Calculated properties

* PdPt3B2 (Pm): r2SCAN meta-GGA NN Pt–B separation 2.11 Å, NN Pd–B separation 2.20 Å
* Au₃Cu₂Pd₇ (Fmmm, #69): r2SCAN meta-GGA NN Cu–Au separation 2.71 Å, Pd–Pd nearest-neighbor distance 2.72 Å, NN Pd–Au separation 2.75 Å
* Mn2Al3 (I4/mmm): r2SCAN meta-GGA NN Mn–Al separation 2.63 Å
* ZnNi₅P (P4/mmm, #123): r2SCAN meta-GGA NN Ni–P separation 2.21 Å, NN Ni–Zn separation 2.52 Å
* PtPd₃Sb (C2/m, #12): r2SCAN meta-GGA NN Pd–Sb separation 2.62 Å, NN Pt–Sb separation 2.64 Å
* IrMg₂CuO₆ (P1, #1): r2SCAN meta-GGA NN Ir–O separation 1.90 Å, NN Cu–O separation 1.93 Å, NN Mg–O separation 1.99 Å
* NiCu₂Cs₂F₆ (C2/m, #12): r2SCAN+U NN Cu–F separation 1.92 Å, NN Ni–F separation 2.02 Å, NN Cs–F separation 2.99 Å
* In₄IrLa (Cmcm, #63): r2SCAN meta-GGA NN Ir–In separation 2.66 Å, In–In nearest-neighbor distance 2.96 Å, NN La–In separation 3.32 Å
* SnZn₂AgSr (Imm2, #44): r2SCAN meta-GGA NN Ag–Zn separation 2.61 Å, Zn–Zn nearest-neighbor distance 2.62 Å, NN Zn–Sn separation 2.67 Å, NN Sr–Zn separation 3.46 Å
* Cu₅Pt₄Ni₂ (P2/m, #10): r2SCAN meta-GGA Ni–Ni nearest-neighbor distance 2.30 Å, NN Ni–Cu separation 2.43 Å, Cu–Cu nearest-neighbor distance 2.45 Å, NN Ni–Pt separation 2.61 Å, NN Pt–Cu separation 2.61 Å
* MgBaSe₂ (Pnma, #62): r2SCAN+rVV10 NN Mg–Se separation 2.59 Å, NN Ba–Se separation 3.23 Å
* Ba8GaGe2 (C2/m): r2SCAN meta-GGA NN Ba–Ge separation 3.28 Å, NN Ba–Ga separation 3.45 Å
* Zn₃Mg₄ (P6₃/m, #176): r2SCAN meta-GGA NN Mg–Zn separation 2.75 Å
* In₂NaRbBr₄ (P2/m, #10): r2SCAN+rVV10 NN Na–Br separation 3.07 Å, NN In–Br separation 3.23 Å, NN Rb–Br separation 3.29 Å
* LiBa2UTe5 (Cmc21): r2SCAN+rVV10 NN Li–Te separation 2.68 Å, NN U–Te separation 2.90 Å, NN Ba–Te separation 3.36 Å
* PbLi₂Rb₃Cl₉ (P3̄m1, #164): r2SCAN+rVV10 NN Li–Cl separation 2.28 Å, NN Pb–Cl separation 2.53 Å, NN Rb–Cl separation 3.41 Å